Calculated properties

SiHCl3/a-SiO2 with 4.1 surface Si-CH3 groups per nm², undissociated, 0.69 molecules/nm² / r2SCAN+rVV10 (remark: one small patch, and a learned potential made the glass) / E_def,surf: 0.02 eV / molecular deformation energy on adsorption: 0.00 eV / adsorbate-surface interaction energy E_int at the adsorbed geometry: -0.46 eV / E_ads,nl (nonlocal dispersion part of the adsorption energy): -0.40 eV / adsorption ΔZPE: 0.02 eV / maximum harmonic frequency of the adsorbate: 2301 1/cm